formula, theory, remark, "vacancy-mediated migration barrier of substitutional Ga on Cu sites along [1-10], as an Ga–vacancy pair [eV]", "vacancy-mediated migration barrier of substitutional Ga on Cu sites along [11-2], as an Ga–vacancy pair [eV]"
intergranular gallium diffusion along the Σ3(111)[1-10] symmetrical tilt boundary in fcc copper, PBEsol, the same calculation in r2SCAN missed its lab check, 0.82, 0.82